Calculated properties

1. fcc Rh Σ3(112)[1-10] symmetrical tilt grain boundary with Cr solute, most favorable interstitial site, 1 solute per 0.71 nm² of boundary: DFT (r2SCAN) (remark: this method missed its lab check) energy change on moving the solute from a substitutional site in bulk Rh to the segregation site 1.51 eV